First-principles data

We ran SOGGA on Ba substituting for Cs in CsHF [C2/m] (1 in 8) (remark: doubtful) and found that its net spin moment of the cell is 0.112 μB and its largest spin moment on one atom is 0.001 μB.
We ran DFT-PBEsol on P substituting for S (site 1 of 3) in Ag2BiAlS4 [Pmn21] (6.25% P) (remark: doubtful) and found that its net spin moment of the cell is 0.499 μB and its largest spin moment on one atom is 0.081 μB.
We ran r2SCAN+D4 on zinc-site gold (Au_Zn) (site 3 of 5) in MgZn5S5Se [Pm, No. 6] (site fraction 1/20) and found that its net spin moment of the cell is 1 μB and its largest spin moment on one atom is 0.250 μB.
When a neutral H interstitial in MgZrSi2O7 [C2] (33-atom cell) is calculated with MGGAC, the net spin moment of the cell is 1 μB and the largest spin moment on one atom is 0.687 μB.
We ran DFT-PBEsol on a neutral aluminum vacancy (V_Al) (next to 1 As and 3 P) in InAlPAs [Cm, No. 8] (36-atom supercell) (remark: doubtful) and found that its net spin moment of the cell is 0.460 μB and its largest spin moment on one atom is 0.076 μB.
When neutral interstitial chlorine (Cl_i) in RbCrCl3 [P-1, No. 2] (30-atom supercell) is calculated with DFT (r2SCAN) (remark: not the ground state), the net spin moment of the cell is 23 μB and the largest spin moment on one atom is 3.570 μB.
When molybdenum-site rhodium (Rh_Mo) in 3R-MoS2 [R3m, No. 160] (site fraction 1/16) is calculated with MS1, the net spin moment of the cell is 3 μB and the largest spin moment on one atom is 0.559 μB.
When a neutral bismuth vacancy (V_Bi) (site 2 of 2) in TiBi2FeO6 [R3, No. 146] (30-atom supercell) is calculated with DFT (LDA), the net spin moment of the cell is 15 μB and the largest spin moment on one atom is 4.089 μB.